Simulation summary

1. TlI-type thallous bromide, neutral Br vacancy, 24-atom cell, Br-rich growth conditions: DFT (LDA) (remark: doubtful: it includes the strain energy of another functional's geometry) formation energy 3.33 eV
2. tetragonal hafnium titanium nitride HfTi4N5 (I4/mmm): hybrid DFT (HSE06) density of states within about 0.4 eV of the Fermi level 0.334 states/eV per atom
3. tetragonal Ta2Ru5Co intermetallic (P4/mmm), neutral Ta vacancy (next to 4 Co and 8 Ru), supercell size: 32 atoms, reference: pure elements: r2SCAN+rVV10 (remark: doubtful: it includes the strain energy of another functional's geometry) formation energy 4.16 eV
4. orthorhombic indium aluminum phosphide InAl3P4 (Pmm2): DFT (PBEsol) bulk modulus 81 GPa
5. HfZr3O (R-3m), Se substituting for O, 1 in 7: SevenNet-l3i5 (machine-learned potential) substitution energy 4.78 eV
6. tetragonal PdPb2 intermetallic (I4/mcm): rev-vdW-DF2 density of states within about 0.2 eV of the Fermi level 0.490 states/eV per atom
7. CuAg3Zn2Sn2S8 (P1): DFT (r2SCAN) mean distance from Ag to its 4 nearest neighbours 2.548 Å
8. orthorhombic lanthanum nickel silicide La3NiSi3 (Imm2), (010)-oriented surface, 4.3 Å thick: r2SCAN+rVV10 surface energy 1.41 J/m2
9. Ru3NiAl6 (Amm2), neutral Al vacancy (site 1 of 6), 30-atom cell: HISS (remark: doubtful: the average over energy may be far from the value at the Fermi level itself, and can even change the other way) density of states within about 0.4 eV of the Fermi level 0.196 states/eV per atom
10. SrAuF4 (I4/mcm), O substituting for F, 1 in 16: HISS density of states within about 0.4 eV of the Fermi level 0.337 states/eV per atom
11. tetragonal Mg2SiTe4 (I-42m): DFT (PBEsol) theoretical widest gap near the Fermi level 1.489 eV, theoretical gap between filled and empty levels 1.489 eV
12. A-type yttrium(III) oxide (P-3m1), Rh dopant on an Y site, substitution level 1/12: hybrid DFT (HSE06) theoretical widest gap near the Fermi level 3.883 eV, theoretical gap between filled and empty levels 3.883 eV [measured: undoped Y2O3 (Ia-3): band gap 5.6 eV (approximate)]
13. tetragonal MgPtGa3 intermetallic (I4mm): DFT (PBEsol) bulk modulus 86 GPa
14. trigonal Hf5ZrC3N3 (P3m1): mBEEF density of states within about 0.4 eV of the Fermi level 0.212 states/eV per atom
15. CaZnIn4 intermetallic, thin (110)-oriented layer, thickness: approx. 13 Å, indexing: ordered cell: GAM density of states within about 0.2 eV of the Fermi level 0.453 states/eV per atom
16. Cd2HgSSe2 (P3m1), As substituting for Se (next to 1 Cd and 3 Hg), 1 in 8: DFT (r2SCAN) lattice constant a 4.262 Å, lattice constant c 10.57 Å, mean distance from the doped site to its 4 nearest neighbours 2.572 Å, change in volume per atom -0.610 %
17. monoclinic Pt3Au intermetallic (C2/m), Ag dopant on an Au site, substitution level 1/9: DFT (PBEsol) substitution energy -0.20 eV
18. Pd5AgAu2 (Cmmm): DFT (r2SCAN) density 13.58 g/cm³, mean distance to the nearest neighbour 2.795 Å, lattice constant a 7.916 Å, lattice constant b 8.075 Å, lattice constant c 3.957 Å, mean distance from Ag to its 12 nearest neighbours 2.825 Å
19. monoclinic W2S3Te (C2/m), nanosheet, layer count 4: r2SCAN+D3(BJ) theoretical smallest direct gap 1.499 eV
20. BaAuGe (P63/mmc), In substituting for Au, 1 in 8: BLYP density of states within about 0.4 eV of the Fermi level 0.653 states/eV per atom
21. NiO2 (P63mc): DFT (LDA) theoretical smallest direct gap 1.145 eV
22. tetragonal tantalum molybdenum carbide Ta3Mo3C4 (P4mm), neutral Mo vacancy (site 1 of 3), supercell size: 40 atoms, reference: pure elements: r2SCAN+SOC (remark: doubtful: it includes the strain energy of another functional's geometry) formation energy 2.66 eV
23. orthorhombic copper cobalt nickel oxide CuCoNiO4 (Imma), Cl dopant on an O site (next to 1 Co, 1 Cu and 2 Ni), substitution level 1/16: DFT (LDA) net spin moment of the cell 0.955 μB, largest spin moment on one atom 0.402 μB
24. tetragonal barium cobalt boride BaCo2B2 (I4/mmm), neutral B vacancy, 25 atoms/cell: DFT (r2SCAN) density of states within about 0.4 eV of the Fermi level 0.569 states/eV per atom
25. Sc3AuGa2 (P4/mmm), (110) surface, 4.8 Å film: DFT (r2SCAN) (remark: doubtful) density of states within about 0.2 eV of the Fermi level 1.048 states/eV per atom
26. orthorhombic In3Ga3PSb5 (Pmm2), neutral antisite P on the Sb sublattice (site 1 of 3), 24 atoms/cell: DFT (r2SCAN) density of states within about 0.4 eV of the Fermi level 0.052 states/eV per atom
27. monoclinic Ca2Pt2GaSn3 intermetallic (Cm), (010)-oriented surface, 4.4 Å thick: DFT (PBEsol) mean distance to the nearest neighbour 2.698 Å, distance between the film's outermost nuclei 2.723 Å, shortest distance between two atoms 2.515 Å
28. monoclinic In6GaTe4Se3 (Cm): hybrid DFT (HSE06) density of states within about 0.4 eV of the Fermi level 0.305 states/eV per atom
29. La6As2SbBiP2 (C2/m): BEEF-vdW theoretical band gap 0.00 eV
30. trigonal RhAuSn2 intermetallic (P-3m1): hybrid DFT (HSE06) density of states within about 0.4 eV of the Fermi level 0.380 states/eV per atom
31. tetragonal hafnium titanium niobium nitride Hf2TiNbN4 (I-4m2): DFT (PBEsol) bulk modulus 295 GPa
32. orthorhombic La5As4Sb (Immm), Te dopant on an As site (site 1 of 2), substitution level 1/12: DFT (r2SCAN) substitution energy -0.66 eV